| Crystal | Symmetry | Method | Remark | Result |
|---|---|---|---|---|
| Na3DyCl6 | P21/c | r²SCAN+rVV10 | 4f levels left out | band gap pressure coefficient -25.1 meV/GPa; calculated band gap volume deformation potential 0.61 eV; calculated derivative of the smallest direct gap with respect to ln V 0.74 eV; hydrostatic bulk modulus 24.5 GPa |
| Ag14Mn2Se9 (silver manganese selenide) | P-3 | r2SCAN meta-GGA | - | Ag 4d PDOS per atom integrated over occupied states 9.9; occupied Ag 4d band center relative to the Fermi level -4.00 eV; Mn 3d PDOS per atom integrated over occupied states 5.4; occupied Mn 3d band center relative to the Fermi level -3.15 eV; Se 4p PDOS per atom integrated over occupied states 4.9; occupied Se 4p band center relative to the Fermi level -3.35 eV |